## NH₂/NH-bearing a-Si₃N₄ in a rearranged geometry after 2.6 NH₂ → Cl substitutions per nm², cell area 1.16 nm²
r²SCAN+rVV10 results
remark: from a provisional projection; one patch of a glass that a learned potential made
mean ICOHP of the intact Si–N back bonds before modification, for surface Si bonded to 1 Cl of the added atoms: -7.84 eV
mean ICOHP of the intact Si–N back bonds after modification, for surface Si bonded to 1 added Cl: -7.89 eV

## initially bare c-TaN(100), with 1.3 N per nm² each exchanged for 3 F, cell area 0.77 nm²
r²SCAN+rVV10 results
remark: from a provisional projection; r2SCAN+rVV10's magnetism here may be an artefact; the starting surface has a lower form
mean ICOHP of the intact Ta–N back bonds before modification, for surface Ta bonded to 1 F of the added atoms: -4.11 eV
mean ICOHP of the intact Ta–N back bonds after modification, for surface Ta bonded to 1 added F: -3.86 eV

## AlN(10-10), with one OH on each top Al and one H on each top N, after replacing 1.1 OH per nm² by F, cell area 0.93 nm²
r²SCAN+rVV10 results
remark: from a provisional projection; the starting surface has a lower form
mean ICOHP of the intact Al–N back bonds before modification, for surface Al bonded to 1 F of the added atoms: -5.43 eV
mean ICOHP of the intact Al–N back bonds after modification, for surface Al bonded to 1 added F: -5.52 eV